As measured, unstrained InP (phase not stated) has a band gap of 1.34 eV (ion-implanted). According to hybrid DFT (HSE06), rock-salt InP (Fm-3m) (-1% biaxial strain in the (001) plane) has a calculated band-gap energy of 0.00 eV.

At the PET-MAD-S 1.6 (machine-learned potential) level, Sn3Mg2Se2Te3 (Immm, no. 71) (-0.75% biaxial strain in the (001) plane) shows an energy relative to the unstrained structure of 0.876 meV per atom and an average in-plane stress (tensile positive) of -0.672 GPa.